Simulation summary

| Formula | Symmetry | Theory | EPC constant λ |
|---|---|---|---|
| LiCoBeAl | P4mm | linear response in PBEsol | 0.23 |